First-principles data

Sc3GaAl3Ge2 (space group P-62m)
functional: GGA-PBEsol
lowest optical phonon frequency at Γ (imaginary shown as negative): 115.5 cm⁻¹
basal-plane resistivity due to electron-phonon scattering at 300 K: 43.93 μΩ·cm
phonon-induced electrical resistivity in the c direction at 300 K: 60.44 μΩ·cm
electron-phonon coupling parameter: 0.334
electron mean free path (EMFP) at 300 K: 4.915 nm

ordered Sn0.125Ge0.625Si0.25 (space group Cmm2), (001) biaxial strain, ε∥ = +4.5%, ε⊥ = 0
functional: GFN1-xTB (tight binding)
lowest optical phonon frequency at Γ (imaginary shown as negative): 66.39 cm⁻¹

ZnCuPt2 (space group Cmmm)
functional: HSE12s
lowest optical phonon frequency at Γ (imaginary shown as negative): 46.40 cm⁻¹

GaNbF6 (space group Fm-3m)
functional: r²SCAN
lowest optical phonon frequency at Γ (imaginary shown as negative): -27.85 cm⁻¹

ZnPdLaSi2 (space group I-4m2)
functional: HSE
lowest optical phonon frequency at Γ (imaginary shown as negative): 92.33 cm⁻¹

SrF2 (space group Pnnm)
functional: GGA-PBEsol
lowest optical phonon frequency at Γ (imaginary shown as negative): 41.54 cm⁻¹

Rb2AuBr (space group Cmcm), on the lattice of Rb2AuCl
functional: HSE
lowest optical phonon frequency at Γ (imaginary shown as negative): 19.93 cm⁻¹

RhAsTe (space group P213)
functional: r²SCAN
lowest optical phonon frequency at Γ (imaginary shown as negative): 105.4 cm⁻¹
birefringence n∥ − n⊥ relative to the optic axis: 0.000